First-principles data

Calculations on Cs2Ba2BiSb (P-4m2) with PBE0 (remark: without LO-TO splitting) yield a highest zone-center phonon frequency of 103 cm-1.
Calculations on TaWV4 (Cmmm) with PET-OMat-S (machine-learned potential) yield a formation energy of 0.0 eV/atom.
Calculations on Rh3Sn (I4/mmm) (-3% biaxial strain in (100), no Poisson relaxation) with rMS-RPBEl yield a density of states within about 0.2 eV of the Fermi level of 1.171 states/eV per atom and a mean Fermi velocity of 2.272 10⁵ m/s.
Calculations on S2Te2TiW (P-6m2) with rVV10 yield a volume of 23 Å³/atom.
With PET-OMat-S (machine-learned potential), we obtain for Ca3Na3P2Sb (P-62m) a shear modulus (Hill average) of 26.58 GPa, a Young's modulus (Hill average) of 64.52 GPa, an elastic constant C11 of 69.30 GPa, an elastic constant C12 of 21.76 GPa, an elastic constant C13 of 18.29 GPa and an elastic constant C33 of 83.19 GPa.
With GFN1-xTB (tight binding), we obtain for zinc-blende SiGe (F-43m) (at 1.5 GPa) a volume of 23 Å³/atom.
With PBEsol, we obtain for Al4Rh3Ru (P4/mmm) (at the lattice parameters of RuCo3Al4) a density of states within about 0.2 eV of the Fermi level of 0.189 states/eV per atom.
With PET-MAD-S 1.6 (machine-learned potential), we obtain for AlCuHg2Se4 (I-4) a formation energy of -0.5 eV/atom.
With r2SCAN+D4, we obtain for AsCsK2O4 (I-42m) (under 2.5 GPa) (remark: without LO-TO splitting) a highest zone-center phonon frequency of 808 cm-1.
With HSE06, we obtain for CHfSbTa (P6_3mc) a calculated band gap of 0.0 eV.
Calculations on Ca2CdSe4Zn (R3m) with MS-PBEl yield a hole mass (harmonic mean over directions) of 0.532 m_e.
Calculations on CdSSe4Zn4 (I-4m2) with r2SCAN yield a formation energy of -0.8 eV/atom.